Computed values

Te(OH) + OH dissociation channel of the isolated Te(OH)2 molecule | PBE0-D3(BJ)//ωB97X-D3(BJ) (remark: not checked against measurements) | bond strength (BDE, 0 K): 2.77 eV
amorphous InGaZnO4 (cooled at 3 K/ps), O atom (bonded to 1 In and 2 Ga; to 2 In and 1 Ga without the defect; 3.96 Å from the defect) at an O vacancy (charge +2; the missing O was bonded to 2 In, 1 Ga and 1 Zn; nearest metals Zn at 2.0 Å, In at 2.4 Å, Ga at 2.6 Å, In at 2.8 Å and Zn at 3.2 Å) | HSE06 on r2SCAN geometries (remark: such values missed their lab check; a learned potential made the glass) | C_Q (e²qQ/h) of ¹⁷O: 3.67 MHz
α-quartz SiO2, Hf-N pair (Hf_Si–N_O), charge +2, C1 symmetry, local vibrational mode: the only one, mainly a stretch of O-N | RPBE at r2SCAN's lattice (remark: its lab check passed, but had no case like this; may lie within the host's longitudinal optical band) | harm. freq.: 1234 cm⁻¹
dissociative electron ionisation of an isolated CHCl2Br molecule giving neutral CCl2Br, H⁺ and 2 outgoing electrons | PBE0-D3(BJ)//ωB97X-D3(BJ) | thermodynamic threshold (T = 0 K): 17.39 eV